First-principles data

1. wurtzite ZnO (space group No. 186), interstitial Li, charge +1, atom: Li with 3 O at 1.92 Å and 6 Zn at 2.40 to 2.48 Å, part of the defect: r2SCAN meta-GGA ground-state Bader charge of Li 0.84 e
2. WSi2 (space group I4/mmm), Li on W's site: r2SCAN meta-GGA Bader charge on Li 0.84 e, atomic magnetic moment of lithium 0.0 μB, defect relaxation volume 1.2 Å3, shortest lithium-silicon distance 2.61 angstrom, shortest lithium-tungsten distance 3.19 angstrom
3. titanium silicide (TiSi₂) (space group No. 70), vacancy-mediated Li diffusion, on the Si sublattice, in a pair with one Si vacancy, cell setting with a < b < c: r2SCAN meta-GGA Bader charge on Li at the saddle point 0.82 e, μ(Li) at the transition state 0.0 μB, saddle-point relaxation volume 5.2 Å3, d_min(Li-Si) at the TS 2.46 angstrom, d_min(Li-Ti) at the TS 2.53 angstrom
4. Li on Ta's site in amorphous Ta36Si14N50, mean over sites: r2SCAN meta-GGA (remark: a learned potential made the glass) Bader charge of Li 0.87 e, V_B(Li) 2.9 Å3, local moment on the Li atom 0.0 μB, nearest-neighbour distance from Li 1.98 angstrom
5. interstitial metal atom, Li, in organosilicate low-k dielectric (SiCOH) with [CH3]/[Si] = 2/3, charge q = +1, average of all cells: r2SCAN meta-GGA (remark: the glass is a bond-switching model) Bader charge of Li at the highest-energy point of the migration path 0.93 e, saddle-point net spin moment for migration 0 μB, NN distance of Li (migration transition state, TS) 1.95 angstrom, strain energy of the glass at the transition state of migration 0.58 eV
6. single Li atom on freestanding monolayer 1H-TaS₂ with an O_S substitutional defect in the upper face, adsorbed from above: rev-vdW-DF2 Bader charge of Li 0.91 e, atomic moment of lithium by Hirshfeld analysis 0.00 μB, net spin moment 0 μB, r_min(Li–O) 1.88 angstrom, r_min(Li–S) 2.52 angstrom, r_min(Li–Ta) 3.11 angstrom
7. an extra Li atom in amorphous Na2Si2O5, charge +1, mean over cells' lowest sites: r2SCAN meta-GGA (remark: a learned potential made the glass) Bader charge of Li 0.90 e, net spin moment 0 μB
8. one additional Li atom in normal-density a-SiO₂ (bond-switching model), charge q = +1, average of all cells: r2SCAN meta-GGA (remark: the glass is a bond-switching model) Bader charge of Li at the highest-energy point of the migration path 0.94 e, saddle-point net spin moment for migration 0 μB, NN distance of Li (migration transition state, TS) 1.98 angstrom, strain energy of the glass at the transition state of migration 0.51 eV
9. Mo (space group No. 229), Li_Mo at the (112) CTB: r2SCAN meta-GGA net atomic charge of Li from Bader analysis, site nearest the fault plane 0.83 e, nearest-neighbour distance of Li at the site closest to the fault plane 2.734 angstrom, Bader charge of Li far from the fault 0.83 e, shortest bond length of Li in the bulk-like region away from the fault 2.739 angstrom, relaxation volume far from the fault -2.7 Å3